Simulation summary

Task: estimate the HSE06 result for the (100) surface of Al5P2Sb3 (space group I-4m2) (4.2 Å film).
Answer: calculated smallest direct gap 1.843 eV

Task: estimate the LDA result for the (100) face of CsYbI3 (cesium ytterbium iodide) (space group Pnma) (8.6 Å film) (remark: 4f levels left out).
Answer: calculated smallest direct gap 3.419 eV

Q: What does LDA give for a film, in (010) orientation, of CaInBr3 (calcium indium bromide) (about 14 Å thick)?
A: The calculated smallest direct gap is 2.994 eV.

Q: What does PBEsol give for the (001) face of MoSn2O6 (molybdenum tin oxide) (space group P4_2/mnm) (9.7 Å film)?
A: The calculated smallest direct gap is 1.734 eV.

Task: estimate the HSE06 result for Ca2PF (space group Pmmn).
Answer: calculated smallest direct gap 1.953 eV

Q: What does vdW-DF3-opt1 give for the (100) face of CuBiS2 (copper bismuth sulfide) (space group Fdd2) (9.5 Å film)?
A: The calculated smallest direct gap is 0.867 eV.
Measurements on bulk CuBiS2 (Pnma) find a band gap of 1.65 eV.

Q: What does SCAN give for KO3I (space group P21/m)?
A: The calculated smallest direct gap is 3.308 eV.
In experiments on KO3I (P1), the optical gap is 4.02 eV (single crystal, 298 K, optical absorption edge).

Q: What does HSE06 give for the (11-20) face of ordered Cd0.4Zn0.6Se (space group R3m) (8.2 Å film)?
A: The calculated smallest direct gap is 2.551 eV.

Q: What does HSE06 give for the (11-20) surface of K6O2Se (space group P-31m) (10.3 Å film)?
A: The calculated smallest direct gap is 1.650 eV.

Q: What does HISS give for the (100) face of CdZn2S3 (cadmium zinc sulfide) (space group Imm2) (3.9 Å film)?
A: The calculated smallest direct gap is 4.055 eV.

Task: estimate the HSE06 result for the (11-20) face of LiBeAs (lithium beryllium arsenide) (space group P6_3mc) (3.8 Å film).
Answer: calculated smallest direct gap 1.742 eV

Q: What does HISS+SOC give for the (11-20) face of Zn2CdSe2Te (space group P3m1) (4.2 Å film)?
A: The calculated smallest direct gap is 3.369 eV.